Pt2Cu2Zn7 [Imm2] | r²SCAN | plasma frequency: 6.05 eV | rms Fermi velocity: 8.66 ×10⁵ m/s | resistivity times mean free path: 12.1 ×10⁻¹⁶ Ω m² | lowest plasma frequency: 5.18 eV | highest plasma frequency: 7.03 eV | resistivity times mean free path along best axis: 9.25 ×10⁻¹⁶ Ω m²
Hf8Al [I4/mmm] | r²SCAN | plasma frequency: 2.99 eV | rms Fermi velocity: 3.00 ×10⁵ m/s | resistivity times mean free path: 18.0 ×10⁻¹⁶ Ω m² | lowest plasma frequency: 2.95 eV | highest plasma frequency: 3.06 eV | resistivity times mean free path along best axis: 17.4 ×10⁻¹⁶ Ω m²